Calculated properties

compound, system, method, remark, result
atomic H adsorbed on Si-terminated CoSi2(111) precovered with 5.4 N per nm², 1.12 nm² cell, rev-vdW-DF2, this method missed its lab check on clean surfaces; the surface itself rearranges; the layer rearranges into a lower form than its reference; may include a further rebuilding of the surface; the layer is metastable, formation energy (against H2(g)) -0.21 eV; change in adsorption energy from the clean surface (positive if weaker) 0.14 eV
NH2 on Mo(321) with 14.4 preadsorbed NH per nm², 1.11 nm² surface supercell, r2SCAN+rVV10//rev-vdW-DF2, the same calculation in rev-vdW-DF2 missed its lab check on clean surfaces; the search may have missed a lower arrangement of the layer, formation energy (against NH3(g) and H2(g)) -1.44 eV; change in adsorption energy from the clean surface (positive if weaker) 0.43 eV
interstitial H near the interface of Si3N4 on Si(111), "2.4 Å into the Si from interface 2, bonded to 1 Si at charge +1, bonded to 1 Si at charge -1, Fermi level at the VBM of Si, against H2 molecules", HISS, one site in one model; not checked against measurements, formation energy (charge +1) -0.73 eV; formation energy (charge 0) 1.25 eV; formation energy (charge -1) 2.62 eV
Cu(cyclo[CCHCHCHCH]) adsorbed on Al/Cu-terminated θ-CuAl2(101), -, RPBE//rev-vdW-DF2, the same calculation in rev-vdW-DF2 missed its lab check, "formation energy (against Cu(s), CH4(g) and H2(g)) 7.02 eV"
interstitial O near the GeO2/Ge(001) interface, "1.2 Å inside the Ge at interface 1, bonds to 2 Ge in the 0 charge state and to 2 Ge in the -2 charge state, Fermi level at Ge VBM, against molecular O2", HISS, one site in one model; the defect moves or rebonds away from this site; not converged with the cell's size; not checked against measurements, formation energy (charge 0) -2.28 eV; formation energy (charge -2) 0.14 eV
Sc(CH3C(O)CHC(CH2)O)(acac) adsorbed on Sc/Si-terminated ScSi(010) (axes c < a < b), acac: acetylacetonate, optB88-vdW//rev-vdW-DF2, the same calculation in rev-vdW-DF2 missed its lab check, "formation energy (against Sc(s), CH4(g), H2O(g) and H2(g)) 0.91 eV"
O at an interstitial site in amorphous In-Zn oxide (In:Zn = 1:5 at. ratio), "averaged over sites, E_F = CBM, ½O2 reference", r2SCAN, "a learned potential made the glass; not checked against measurements, and a related check on crystals missed", formation energy (charge -2) -0.53 eV
Zn on Al's site near the interface of amorphous Al2O3 on amorphous In3GaZn2O8, "1.2 Å into the amorphous Al2O3 from interface 2, at a site bonded to 4 O, Fermi level at the VBM of amorphous In3GaZn2O8, against hcp Zn and fcc Al", r2SCAN, one site in one model; not checked against measurements, formation energy (charge -1) 5.75 eV